Calculated properties

Task: estimate the DD-PBE0 on HSE06 geometries result for a substitutional Cr impurity at the Ga site in GaN (charge 0, spin 3/2, about C1 symmetry, nucleus: Ga with 4 N at 1.94 to 1.95 Å, 3.21 Å from the atom with the most spin) (remark: the isotropic part lacks core polarization).
Answer: isotropic hf interaction constant a of ⁶⁹Ga 31.9 MHz and anisotropic part (A∥ − a_iso)/2 of the ⁶⁹Ga hyperfine interaction 1.49 MHz

Task: estimate the DD-PBE0 on HSE06 geometries result for a substitutional N impurity at the O site in beta-Ga2O3 (C2/m) (charge 0, spin 1/2, on the O site with 3 Ga at a mean 1.87 Å, about Cs symmetry, nucleus: Ga with 5 O at 1.95 to 2.11 Å and 1 N at 1.96 Å, 1.96 Å from the atom with the most spin) (remark: the isotropic part lacks core polarization).
Answer: isotropic hf interaction constant a of ⁶⁹Ga -111 MHz and anisotropic part (A∥ − a_iso)/2 of the ⁶⁹Ga hyperfine interaction 2.02 MHz

Task: estimate the HSE06 hybrid DFT result for a Si–vacancy defect pair (Si_Ga–V_Ga) in InGaZnO4 (P2/m) (Ga and Zn ordered in rows, charge -1, spin 1/2, about C1 symmetry, nucleus: Ga with 5 O at 1.85 to 2.20 Å, 1.89 Å from the atom with the most spin) (remark: this charge is never the stable one; the isotropic part lacks core polarization).
Answer: isotropic hf interaction constant a of ⁶⁹Ga -91.1 MHz and anisotropic part (A∥ − a_iso)/2 of the ⁶⁹Ga hyperfine interaction -0.85 MHz